Within r2SCAN+rVV10, Sr3OTe2 (C2/c) is found to have an effective mass of electrons of 0.91 m0.
NaLiTi2O4 (P1) was studied in r2SCAN+U, where its effective mass of electrons equals 1.50 m0.
YNpCl6 (C2) was studied in r2SCAN+rVV10, where its effective mass of electrons equals 23.00 m0.
Within r2SCAN+rVV10, Rb4NaCuO2Se (P4/mmm) is found to have an effective mass of electrons of 0.54 m0.